Calculations on YCuSe2 (C2/m, no. 12) with r2SCAN meta-GGA yield a transverse speed of sound in a polycrystal of 2.266 km/s and an elastic Debye temperature of 263.8 K.
With r2SCAN meta-GGA, we obtain for CuAlC4N4 (P-43m, no. 215) a volume of 19.7 Å³/atom.
Calculations on Cu3AsS2Se2 (Fmm2, no. 42) (+2.4% biaxial strain parallel to (100), zero out-of-plane strain) with vdW-DF3-opt1 yield a density of states within about 0.2 eV of the Fermi level of 0.313 states/eV per atom.
With PET-OMAD-S+D3(BJ) (machine-learned potential), we obtain for CS2 (carbon disulfide) (P42/mnm, no. 136) (under biaxial strain of +0.75% in the (001) plane) (remark: doubtful: it relaxed to a cell whose proportions differ from the given one's by over 8%) a lowest optical phonon at the zone centre (negative if imaginary) of 42.99 cm⁻¹.
With TASK, we obtain for Cu2Sb2O2SSe (P4mm, no. 99) a hole mass (harmonic mean over directions) of 0.433 m_e.
Calculations on BaCu2InSe3S (Cm, no. 8) (ε_[010] = -4.5%, uniaxial) with DFT (PBEsol) yield a density of states within about 0.2 eV of the Fermi level of 0.384 states/eV per atom, an energy relative to the unstrained cell of 10.57 meV/atom and a uniaxial stress, positive in tension of -3.026 GPa.
With r2SCAN+D3(BJ), we obtain for C5H9I4Hg2NO2 (P1, no. 1) (remark: doubtful) an electron effective mass of 2.53 m_e.
Calculations on KInSe (P21/m, no. 11) (keeping the KInPo lattice) with vdW-DF yield a theoretical band gap of 0.00 eV.
Calculations on Ag2MnGaSe4 (Ama2, no. 40) with DFT (PBEsol) yield a magnetic moment of 0.53 μB/atom.
Calculations on Pt2NiSn (P4/mmm, no. 123) with DFT (PBEsol) (remark: doubtful: the average over energy may be far from the value at the Fermi level itself, and can even change the other way) yield a density of states within about 0.4 eV of the Fermi level of 0.498 states/eV per atom.
Calculations on IrCoZn2 (P4/mmm, no. 123) with rSCAN yield a density of states within about 0.2 eV of the Fermi level of 0.492 states/eV per atom, a mean Fermi velocity of 5.023 10⁵ m/s, a spin polarisation near the Fermi level of -18.49 % and a largest spin moment on one atom of 1.596 μB.
Calculations on Cd2FeHgTe4 (Pmm2) with HSE06 hybrid DFT yield a lattice constant a of 4.599 Å, a lattice constant b of 9.173 Å, a lattice constant c of 6.423 Å, a density of 6.078 g/cm³, a mean distance to the nearest neighbour of 2.764 Å and a shortest distance from Hg to its first shell of neighbours of 2.837 Å.